Simulation summary

According to r2SCAN+rVV10, the reaction Ge-H* + Ta(NMe2)5 → Ge-Ta(NMe2)4* + HNMe2 (ligand exchange on a hydrogen-ended surface) on Ge(100)-(2×1):H, one H per surface dimer atom (1.28 nm² surface cell) (remark: not checked against measurements) has an E_ads before reaction (negative = bound) of -0.83 eV and an E_rxn (separated products vs. separated reactants) of -0.60 eV.
According to DFT-HSE06, a Ga vacancy near the interface between Al2O3 and As-terminated In0.5Ga0.5As(001) (5.4 Å into the In0.5Ga0.5As from interface 1, the upper As-terminated (001) face of In0.5Ga0.5As against Al2O3, at a site bonded to 4 As, Fermi level at the VBM of In0.5Ga0.5As, against α-Ga) (remark: one site in one model; a hybrid's energy for a metal is a doubtful reference; not checked against measurements) has a formation energy for a defect charge of -2 of 4.09 eV and a formation energy for a defect charge of -3 of 4.62 eV.
At the ωB97M-V//ωB97X-D3(BJ) level, an intermediate (IM) formed from TiCl4 and GeH2 en route to the insertion product Ti(GeH2Cl)Cl3 in the gas phase (S = 0, old bonds retained and new bonds formed, not on the reaction path) (remark: not checked against measurements) shows a relative enthalpy ΔH at 298 K (isolated reactants taken as zero) of -88.7 kJ mol⁻¹.
At the DLPNO-CCSD(T)/CBS//B3LYP-D4 plus ωB97M-V/SMD solvation level, Si–H oxidation in SiH(SiH3)(OH)–H (Si model cluster) by HO2⁻(aq) (explicit solvation by 3 extra waters, 1 molar etchant, oxidation in more than one elementary step) (remark: this method missed its lab check) shows a free energy of activation ΔG_act (25 °C, max. rise from reactants or any prior minimum) of 48.7 kJ mol⁻¹ and a log10 of the pseudo-first-order Eyring rate constant per bond in s⁻¹ at 25 °C and 1 mol/L etchant of 4.3.
According to ωB97M-V//ωB97X-D3(BJ), the protonolysis reaction MoHCl3(g) + H2(g) → MoH2Cl2(g) + HCl(g) has a κ_Eckart (highest TS, 100 °C) of 1.2, a κ_Eckart (highest TS, 200 °C) of 1.1, a κ_Eckart (highest TS, 300 °C) of 1.1 and a κ_Eckart (highest TS, 400 °C) of 1.1.
According to r2SCAN+rVV10, a surface Si atom (bonded to 2 Si, and to O of the adsorbate; 0.3 Å above the adsorbate-free surface's top heavy atom) beside reacted MoO2Cl2 (split into ClMoO2 (on Si) and Cl (on Si)) on bare Si(111) reconstructed 2×2 with adatoms and rest atoms (adsorbate coverage of 0.65 per nm²) (remark: the real surface's full reconstruction is left out; other products may be lower) has a min. Si-Si bond distance of 2.38 angstrom, a largest bond length d(Si–Si) of 2.51 angstrom and a bond length between surface Si and adsorbate O of 1.66 angstrom.
According to DD-r2SCAN, Co on Si's site in 3C-SiC [F-43m] (net spin 1 μB at charge 0 and 2 μB at charge -1, in a metastable form at charge -1) (remark: such values missed their lab check) has an E(q = 0, R_eq of q = -1) − E(q = 0, R_eq of q = 0) of 0.32 eV, a S (q = 0, from the q = -1 geometry) of 4.9, an accepting-mode phonon energy ħΩ for charge state 0, along the 0/-1 configuration coordinate of 57 meV, an E(q = -1, R_eq of q = 0) − E(q = -1, R_eq of q = -1) of 0.35 eV, a S (q = -1, from the q = 0 geometry) of 5.1 and an accepting-mode phonon energy ħΩ for charge state -1, along the 0/-1 configuration coordinate of 61 meV.
According to harmonic transition-state theory on rev-vdW-DF2, the reaction Cu(CF3C(O)CC(CF3)O)(vtms)* → Cu(vtms)* + CF3C(O)CC(CF3)O* on Al/Cu-terminated η2-CuAl(001) (axes b < c < a) (vtms: vinyltrimethylsilane, SiC5H12) (remark: this method missed its lab check on barriers) has a log10(k_f/s⁻¹) at 200 °C of 11.7, a log10(k_f/s⁻¹) at 300 °C of 11.9, a log10(k_f/s⁻¹) at 400 °C of 12.0 and a log10 of the reverse reaction rate per site in s⁻¹ at unit coverages and 300 °C of 5.2.
At the DFT-r2SCAN level, a Ga atom (bonded to 4 O; to 5 O without the defect; 1.96 Å from the defect) at an O vacancy (charge +2; the missing O was bonded to 2 In, 1 Ga and 1 Zn; nearest metals In at 1.9 Å, Ga at 2.0 Å, In at 2.6 Å, In at 2.9 Å and Zn at 3.2 Å) in amorphous mixed oxide of indium, gallium and zinc in the atomic proportions 3:1:2 (remark: not checked against measurements; a learned potential made the glass; includes a lasting rearrangement of the glass; without the cell's charged background, about 0.2 eV higher per unit of positive charge; with the core hole its sign may differ) shows an initial-state contribution to the Ga 1s binding energy shift from the average over Ga atoms in the defect-free film of 0.20 eV and an initial-state chemical shift of the Ga 1s XPS binding energy from the same atom's defect-free value of 0.39 eV.
According to PBE0-D3(BJ)//ωB97X-D3(BJ), the gas-phase dissociative ionization e⁻ + Hf(NMe2)3(O2CH) → Hf(NMe2)3 + O2CH⁺ (rearranged) + 2 e⁻ (remark: not checked against measurements) has a thermochemical threshold E_th(0 K) of 13.34 eV.
At the r2SCAN with a full core hole level, an O atom (neighbours Ga at 1.85 Å (which has 4 O), Ga at 1.86 Å (4 O), Ga at 1.97 Å (5 O)) in amorphous mixed oxide of indium, gallium and zinc in the atomic proportions 1:4:1 (undefected host, quenched structure no. 2, broadening width 1 eV, energies corrected to reproduce the experimental peak in ZnO) (remark: not checked against measurements; a learned potential made the glass) shows an O K-edge absorption cross section at the 1st of 3 peaks of 1.15 Mb, a σ_abs at O K-edge peak 2 of 3 of 0.80 Mb and an O K-edge XAS peak height (absolute cross section, 3rd of 3 peaks) of 0.71 Mb.
At the transition-state theory on r2SCAN+rVV10 level, the reaction N-H* + [Cu(iPr-amd)]2 → N-Cu2(iPr-amd)* + HiPr-amd (first ligand exchange; iPr-amd = N,N'-diisopropylacetamidinato) on β-Si3N4(0001) with 6.0 NH2 and 6.0 NH per nm² (1.50 nm² cell) (remark: this method missed its lab check on barriers; crowded by its periodic images; the products lie above the transition state) shows a log10 k for the surface reaction of the adsorbed reactant (k in s⁻¹, 100 °C) of 2.4, a log10 k for the surface reaction of the adsorbed reactant (k in s⁻¹, 200 °C) of 4.6, a log10 k for the surface reaction of the adsorbed reactant (k in s⁻¹, 300 °C) of 6.0 and a log10 k for the surface reaction of the adsorbed reactant (k in s⁻¹, 400 °C) of 7.0.